Calculated properties

Compound	Theory	Reacting Ta-F bond length in reactant 1 [Å]	BO_Mayer(Ta–F) of the reacting bond in reactant 1	q_Hirshfeld(Ta) in the first reactant [e]	H-H bond length (reacting bond, second reactant) [Å]	MBO of the reacting H–H bond in reactant 2
gas-phase proton-transfer reaction TaH₂F₃ + H₂ → TaH₃F₂ + HF	ωB97X-D3(BJ)	1.87	1.06	0.84	0.76	1.00